First-principles data

Task: estimate the HSE06-D3(BJ)//r2SCAN+rVV10 result for the etch step (*O)SiF3 + HF(g) + H2O(g) → *OH + H2O(g) + SiF4(g) (HF breaking the last Si-O back bond, with H2O as the proton's relay; once the site has reacted with 2 HF) on low-cristobalite SiO2(101) surface with 4.9 F per 100 Å² (supercell cross-section 1.63 nm²) (remark: the saddle covers only a later part of the step).
Answer: computed gap of the thin slab with its surface states (at the transition state) 8.17 eV

Q: What does r2SCAN+rVV10 give for the etch step (*Si)2(*SiH)CF + HF(g) → (*Si)2CHF + *SiHF (HF breaking the C-Si dimer bond; C in place of the reacting Si atom) on H-terminated Si(100)-(2×1) (one H per dimer atom) (supercell cross-section 1.18 nm²) (remark: its k-points omit Γ, so the gap may be too wide)?
A: The computed gap of the thin slab with its surface states (before the step) is 1.62 eV, the computed gap of the thin slab with its surface states (at the transition state) is 1.39 eV and the computed gap of the thin slab with its surface states (with the products adsorbed) is 1.70 eV.